DFT results

Within DFT-LDA, the magnesium silver indium telluride MgAgInTe$_{3}$ (space group Cm, no. 8) (at the lattice parameters of MgAgGaTe$_{3}$) is found to have a calculated minimum vertical band gap of 0.292 eV.
Within HSE06 hybrid DFT, LiGaTe2 (space group I4/mcm) is found to have a calculated minimum vertical band gap of 0.829 eV. Measurements on LiGaTe2 (chalcopyrite, I-42d) find a band gap of 2.31 eV.
Within HSE06+D3(BJ), C$_{4}$H$_{5}$N$_{3}$O$_{5}$ (space group P-1, no. 2) (-2.4% (001) biaxial strain) is found to have a calculated minimum vertical band gap of 3.851 eV.
the manganese indium tantalum oxide Mn$_{2}$InTaO$_{6}$ (space group R3, no. 146) was studied in DFT (PBEsol), where its calculated minimum vertical band gap equals 1.248 eV.